Calculated properties

## antiperovskite Y3TlC (Pm-3m), Ge substituting for Tl, 1 in 8
MACE-MPA-0 (machine-learned potential) results
substitutional energy: -0.32 eV

## Li2CdZnP2 (R3m), Al substituting for Zn, under +2% of biaxial strain in the (0001) plane ({111} on the underlying cubic axes), 1 in 4
r2SCAN+rVV10 results
remark: doubtful: it includes the strain energy of another functional's geometry
substitutional energy: 0.85 eV